## In2AlAs3 (I-4m2), (001) surface
r2SCAN results
surface energy γ: 0.82 J/m2